DFT results

formula  space group  case  theory  remark  result
SiGe  P-6m2  -0.5% biaxial strain in the (10-10) plane  Tersoff (force field)  -  lowest optical phonon at the zone centre (negative if imaginary) 124.6 cm⁻¹
CuMnCl4  Cmmm  -  AM05  doubtful: it relaxed to a cell whose proportions differ from the given one's by over 8%  volume 22.9 Å³ per atom